| compound | system | method | remark | Hf-O bond length (min) [Å] | distance from Hf to its farthest bonded O neighbor [Å] | bond length between surface Hf and adsorbate F [Å] |
|---|---|---|---|---|---|---|
| a-HfO<sub>2</sub> (6.7 OH/nm²) | surface Hf atom (bonded to 6 O, and to F of the adsorbate; 3.3 Å below the adsorbate-free surface's top heavy atom) beside intact adsorbed CH2F2, adsorbed at a surface density of 0.84 × 10¹⁴ per cm² | r2SCAN+rVV10 | one small patch, and a learned potential made the glass | 1.97 | 2.25 | 2.56 |